## NiSbSe4 (space group P2/m)
TPSS results
calculated band gap Eg: 0.0 eV

## zinc silicon nitride (space group P3m1), ε_biax = +2.25% in the (0001) plane
PBEsol results
calculated Eg (direct): 0.555 eV

## Na6SbBi (space group P-6m2), in the Na6AsBi lattice
PBEsol results
⟨dNN⟩: 3.046 Å
average distance from the Sb site to its 11 nearest neighbors: 3.232 Å

## TaNbO5 (space group Pmn21), -1.5% uniaxial strain along [001]
PBEsol results
atomic volume: 14 A^3/atom